First-principles data

r²SCAN predicts that a 2D sheet of PdPt2SeS5 (remark: doubtful: it includes the strain energy of another functional's geometry) has an alloy formation energy referenced to the corresponding Pt3SeS5 and Pd3SeS5 sheets of 0.171 meV atom⁻¹.